Simulation summary

According to PBE+D3(BJ), a (001) slab of Cu (about 11 Å thick, with Au for the outermost Cu) has a density of states within about 0.2 eV of the Fermi level of 0.295 states/eV per atom. At the PBEsol level, NbMoN2 (#187) shows a formation energy of -0.89 eV/atom. According to PBE, neutral Si_Ni in V2CoNiSi2 (#115) (24-atom cell, from the pure elements) has a formation energy of 2.24 eV. According to MACE-MPA-0 (machine-learned potential), Ca10ZnCdO12 (C2/m) has a volume of 13.7 Å³/atom. According to HSE06, the (11-20) surface plane of In2NP (#156) (3.9 Å film) has an ionization energy of 5.93 eV. At the HSE06 level, the (110) surface plane of zinc blende SiGe (#216) (7.9 Å film, hydrogen-capped) shows a computed smallest direct gap of 1.924 eV. At the r2SCAN+rVV10 level, neutral v_Pt (5-fold site) in MoPt2Si3 (#26) (24-atom cell) shows a density of states within about 0.4 eV of the Fermi level of 0.194 states/eV per atom. According to HSE06@PBE, Zn6MoWN8 (#6) has a computed band gap of 3.68 eV. At the PBEsol level, the (101) surface plane of CuO (#131) (7.7 Å film) shows a surface energy of 0.97 J/m2. According to PBE, ZrTaN2 (#164) (remark: doubtful: it includes the strain energy of another functional's geometry) has a formation energy of -1.12 eV/atom. At the r2SCAN level, the (11-20) surface plane of SrPtAs (#194) (4.3 Å film) (remark: doubtful) shows a density of states within about 0.4 eV of the Fermi level of 0.558 states/eV per atom. According to r2SCAN, F_N (next to 4 Hf, 1 Nb and 1 Zr) in Hf2ZrNbN4 (#65) (1 in 16) has a density of states within about 0.4 eV of the Fermi level of 0.326 states/eV per atom. At the SevenNet-l3i5 (machine-learned potential) level, the (100) surface plane of BaTa2O6 (#55) (9.1 Å film) shows a surface energy of 0.74 J/m2. At the PBEsol level, hcp Re shows a density of states within about 0.4 eV of the Fermi level of 0.825 states/eV per atom. According to r2SCAN+D3(BJ)-ATM, the (11-20) surface plane of Li2TaNbO6 (#148) (7.7 Å film) has an electron affinity of 4.00 eV. According to PBE+D3(BJ), NbWS4 (P-6m2) (under +3% of biaxial strain in the (0001) plane) has a lattice constant a of 3.324 Å and a lattice constant c of 11.93 Å. At the rVV10 level, a 2D sheet of HfTiGe2Te8 (#8) (1 layer) shows a formation energy of -0.26 eV/atom. According to PBEsol, BaPbNb2O6 (#123) has a lattice constant a of 4.057 Å, a lattice constant c of 8.108 Å, a density of 7.794 g/cm³, a mean distance to the nearest neighbour of 2.193 Å and a mean distance from Pb to its 12 nearest neighbours of 2.862 Å. At the PBEsol level, Cd5HgSe3Te3 (Cm) shows a volume of 31.0 Å³/atom. At the PW91 level, a neutral Si vacancy (site 3 of 4) in Si4Ge3Sn (Pmm2) (32-atom cell, from the pure elements) (remark: doubtful) shows a formation energy of 2.47 eV. According to HSE06@PBE, neutral Hf_i in monoclinic HfO2 (24-atom cell) has a computed widest gap near the Fermi level of 3.340 eV and a computed gap between filled and empty levels of 0.832 eV. As measured, undoped HfO2 (monoclinic, P21/c) has a band gap of 6.0 eV (approximate). According to PBE, the (11-20) surface of TlBiSeTe (R3m) (4.4 Å film) has an ionization energy of 4.75 eV. At the r2SCAN+D3(BJ) level, Al8Te3Se3S2 (#6) shows a volume of 26.4 Å³/atom. According to PBEsol, the (001) surface plane of BC8 C (4.5 Å film, hydrogen-capped) has an electron affinity of 1.11 eV. According to revTPSS, a neutral Ti vacancy in HfTiN2 (P4/mmm) (32-atom cell, from the pure elements) (remark: doubtful: it includes the strain energy of another functional's geometry) has a formation energy of 2.86 eV. According to r2SCAN, a sheet of WS2 (P63/mmc) (2 layers) has a computed smallest direct gap of 2.010 eV. In experiments on bulk WS2 (P63/mmc), the smallest direct gap is 1.98 eV (300 K, A exciton transition energy, exciton binding not added). At the PBEsol level, the (100) surface of ZrSiS (P4/nmm) (7.0 Å film) shows a surface energy of 1.72 J/m2. At the PBEsol level, neutral Nb_Ti (site 2 of 2) in Ti4NbN5 (#166) (40-atom cell, from the pure elements) shows a formation energy of 1.45 eV. At the vdW-DF level, a neutral Si vacancy (site 1 of 2) in kyanite (Al2SiO5) (P-1) (32-atom cell, from the pure elements) (remark: doubtful: it includes the strain energy of another functional's geometry) shows a formation energy of 13.59 eV. According to r2SCAN, neutral v_Zr (6-fold site) in Zr3Sn3N8 (#166) (28-atom cell) has a mean outward shift of the defect site's first shell of neighbours of 0.128 Å and a largest shift of a host atom of 0.132 Å. At the PW91 level, a (100) slab of CoNi3Si4 (about 8 Å thick (on the ordered crystal's own axes), with Al for the outermost Si) shows a computed band gap of 0.00 eV. At the PBEsol level, the (110) surface plane of TaWMo2 (#225) (4.5 Å film) (remark: doubtful: it includes the strain energy of another functional's geometry) shows a surface energy of 3.11 J/m2.